The 14 O atoms (those within 4 Å of the defect) at an O vacancy holding one H (charge +1; as H on metal; the missing O was bonded to 2 In and 1 Zn; nearest metals Zn at 1.9 Å, In at 2.1 Å, In at 2.3 Å, Ga at 3.2 Å and Ga at 3.3 Å) in amorphous InGaZnO4 cooled from the melt at 270 K/ps was studied in r²SCAN (remark: not checked against measurements; a learned potential made the glass; without the cell's charged background, about 0.2 eV higher per unit of positive charge), where its average O 1s XPS binding-energy shift (initial-state approximation, referenced to the same atoms without the defect) equals 0.20 eV.